Computed values

BSe (No. 42) by r²SCAN+D3(BJ) → volume 16.4 Å³/atom
Bi8Te3 (No. 166), -3% uniaxial strain along [0001], other dimensions held by SCAN+rVV10 → energy relative to the unstrained cell 5.112 meV/atom, uniaxial stress, positive in tension -1.707 GPa
Na3Ca3Sb2Bi (No. 189) by SCAN+rVV10 → mean electron effective mass 0.17 m_e
FePO (No. 14) by r2SCAN → density of states within about 0.4 eV of the Fermi level 0.172 states/eV per atom, spin polarisation near the Fermi level -98.09 %, largest spin moment on one atom 1.075 μB